Computed values

Tersoff (force field) predicts that wurtzite silicon carbide has an energy difference ΔE with respect to the Cm phase of -638.2 meV/atom.
Tersoff (force field) gives wurtzite SiGe (space group P63mc) an energy difference ΔE with respect to the Cm phase of 0.76 meV/atom.